crystal  symmetry  system  functional  remark  result
TiMoSe₂Te₂  P3m1  (0001) in-plane biaxial strain of +2.4%  rev-vdW-DF2  -  V/N 24.3 Å³ per atom
CaMg₂Hf₉P₃  P-3m1  -  SCAN  -  density of states within about 0.4 eV of the Fermi energy 0.643 states/eV per atom
α-MoB2  P6/mmm  +3% biaxial strain in the (11-20) plane, other dimensions held  GGA-PBEsol  -  density of states within about 0.2 eV of the Fermi energy 0.523 states/eV per atom; mean Fermi speed 6.121 10⁵ m/s; ΔE vs. the undeformed cell 34.20 meV/atom; direction-averaged in-plane stress σ_ip (positive for tension) 19.75 GPa
CB₄Cl₆O  R3m  -  HSE06+D3  doubtful: two programs disagree under rVV10  shortest C–neighbor distance in the first coordination shell 1.132 Å; distance from C to its farthest first-shell neighbor 1.132 Å